At the revTPSS level, wurtzite-stannite copper cadmium germanium sulfide (Pmn2$_1$, no. 31) shows a formation energy of -0.3 eV atom⁻¹. According to r2SCANh, TbB4 (P4/mbm) has a formation energy of -0.7 eV atom⁻¹. In experiments on Sr3(PO4)2 (R-3m), the formation enthalpy is -985.4 kcal/mol, or -3.287 eV/atom (298 K). According to r2SCAN, alpha-strontium phosphate has a formation energy of -3.2 eV atom⁻¹. In the lab, CaO (Fm-3m) shows a formation enthalpy of -635.09 kJ/mol, or -3.2911 eV/atom (lime, 298 K, calorimetry). According to SCAN, rock salt calcium oxide (Fm-3m, no. 225) has a formation energy of -3.2 eV atom⁻¹.